Simulation summary

Q: What does r²SCAN give for Ta2Re7 (space group P-3m1)?
A: The density of states within about 0.2 eV of the Fermi level is 0.696 states/eV per atom.

Task: estimate the LDA result for Cr2GaC MAX phase (space group P63/mmc) (-3% biaxial strain in the (0001) plane, other dimensions held).
Answer: density of states within about 0.2 eV of the Fermi level 0.699 states/eV per atom

Q: What does HSE06+D3 give for C16H10ZnN4O2 (space group P-1) (+2.4% strain along [100], no Poisson relaxation)?
A: The calculated smallest direct gap is 3.547 eV, the energy relative to the unstrained cell is -0.094 meV/atom and the uniaxial stress, positive in tension is 0.284 GPa.

Q: What does r²SCAN give for LuCu2Si (space group Cmcm) (+2% biaxial (100) strain at constant perpendicular cell length)?
A: The mean distance to the nearest neighbour is 2.556 Å, the shortest distance from Lu to its first shell of neighbours is 2.858 Å and the longest distance from Lu to its first shell of neighbours is 3.161 Å.